First-principles data

| crystal | case | method | remark | ε(+1/0) − E_VBM, In0.5Ga0.5As [eV] | (+1/0) charge transition level below the CBM of In0.5Ga0.5As [eV] | E_t − E_v (+1/0), a-Al2O3 [eV] | separation between the amorphous Al2O3 conduction-band edge and the +1/0 trap level, E_C − E_t [eV] |
|---|---|---|---|---|---|---|---|
| near-interface As vacancy at Al2O3 on cation-terminated In0.5Ga0.5As(001) | d = 7.9 Å from interface 1 on the In0.5Ga0.5As side, upper In0.5Ga0.5As (001) face with cation termination contacting Al2O3, 2×Ga + 2×In coordination | HSE06 hybrid DFT | one site in one model; one charge is only metastable; this method missed its lab check | 0.76 | -0.24 | 3.17 | 2.27 |